Computed values

Formula & Space group & Functional & Remark & Result \\
\hline
GaAl2Pt9 & No. 164 & PBEsol & - & volume per atom 15 Å³/atom \\
TaLaBa2S6 & No. 148 & PBEsol & - & theoretical smallest direct gap 1.190 eV \\
K2Lu4TaNbO12 & Cm & rev-vdW-DF2 & doubtful: it includes the strain energy of another functional's geometry & mixing enthalpy with respect to C2/m KLu2NbO6 and C2/m KLu2TaO6 -0.031 meV per atom \\
PbSi3CGe3 & No. 25 & LAK & - & formation energy 0.3 eV/atom \\